{"compound": "orthorhombic Al2 Rh1 Ru2 Ti1", "space_group": "Cmmm", "method": "r2SCAN", "density of states N(E) averaged over approximately EF ± 0.2 eV [states/eV per atom]": 0.352}
{"compound": "cubic C1 Mg2 Sc6", "space_group": "Fm-3m", "method": "LDA", "νH": 0.326}
{"compound": "hexagonal Bi1 Sb1 Sc2", "space_group": "P63/mmc", "system": "at 1 GPa", "method": "HSE06", "density of states N(E) averaged over approximately EF ± 0.2 eV [states/eV per atom]": 0.144}
{"compound": "tetragonal Gd1 Os2 Si2", "space_group": "I4/mmm", "method": "HSE06", "density of states N(E) averaged over approximately EF ± 0.4 eV [states/eV per atom]": 0.396, "largest on-site spin moment [μB]": 7.061}
{"compound": "orthorhombic Ba2 Na1 Sr1", "space_group": "Cmmm", "method": "PBEsol", "remark": "doubtful: it relaxed to a cell whose proportions differ from the given one's by over 8%", "in-plane ρλ product [10⁻¹⁶ Ω m²]": 23.84, "bulk resistivity × MFP, c direction [10⁻¹⁶ Ω m²]": 30.34}
{"compound": "HfO2", "space_group": "P42/nmc", "expt.": "HfO2 (phase not stated): band gap = 5.5 eV", "method": "B1WC", "calculated electronic band gap [eV]": 6.1}
{"compound": "Ta2Al", "space_group": "Fmmm", "method": "r2SCAN", "λ": 0.520, "electronic MFP λe (T = 300 K) [nm]": 6.199}
{"compound": "trigonal Mg1 Pt2 Si2 Y1", "space_group": "P-3m1", "method": "r2SCAN", "calculated electronic band gap [eV]": 0.0}
{"compound": "monoclinic Al1 Ga3 N3 P1", "space_group": "Pm", "method": "PBEsol", "E_f [eV/atom]": -0.6}
{"compound": "cubic Be3 Se4 Zn1", "space_group": "P-43m", "system": "+1.5% biaxial strain in the (110) plane", "method": "HSE06", "calculated electronic band gap [eV]": 3.5}
{"compound": "orthorhombic Ga1 Ru1 Zn1", "space_group": "Cmcm", "method": "r2SCAN-L", "volume [Å³/atom]": 14}
{"compound": "orthorhombic Ge1 Ni1 Pt1 Si1", "space_group": "Pmm2", "method": "SOGGA", "volume [Å³/atom]": 13}